Calculated properties

hydroxylated monoclinic HfO2(001) surface (7.6 bridging OH/nm²), surface Hf atom (bonded to 7 O; 1.5 Å below the surface's top heavy atom; one of 4 alike) / r2SCAN+rVV10 / smallest bonded Hf–O distance 2.01 angstrom / maximum bond distance r_max(Hf–O) 2.27 angstrom